First-principles data

Ge-I, La_Ge defect
functional: r²SCAN
distance from the La atom to its nearest neighbour, Ge (charge +1): 2.80 Å
displacement of the La atom from the lattice site (charge +1): 1.28 Å
distance from the La atom to its nearest neighbour, Ge (charge 0): 2.82 Å
displacement of the La atom from the lattice site (charge 0): 1.25 Å
distance from the La atom to its nearest neighbour, Ge (charge -1): 2.81 Å
displacement of the La atom from the lattice site (charge -1): 1.24 Å